DFT results

## (100)-oriented orthorhombic CuGaS2 surface [No. 31], t_film = 5.7 Å
PW91 results
E_vac − E_CBM: 4.36 eV

## AlN, (110) film, ~9 Å thick, outermost Al replaced by Ga
PBE+D3 results
E_vac − E_CBM: 4.16 eV

## (100)-oriented monoclinic HfZrO4 surface [No. 4], t_film = 10.1 Å
DFT (PBEsol) results
E_vac − E_CBM: 3.77 eV

## HfZrS2Se2 [Cm], sheet, 2 layers
HSE06@PBE results
E_vac − E_CBM: 4.75 eV

## (001)-oriented baddeleyite-type TaNO surface, t_film = 10.2 Å
PBE0@PBE results
E_vac − E_CBM: 4.27 eV

## monoclinic WMoTe4 [No. 8], sheet, 2 layers thick
vdW-DF2 results
remark: doubtful
E_vac − E_CBM: 4.07 eV

## Cs2O [R-3m], (11-20) surface, 8.5 Å film
DFT-LDA results
E_vac − E_CBM: 1.73 eV
experiment: Cs2O (R-3m): electron affinity 0.6 eV (n-type)

## (010)-oriented monoclinic InGaS3 surface [No. 9], t_film = 13.3 Å
DFT (PBEsol) results
E_vac − E_CBM: 4.47 eV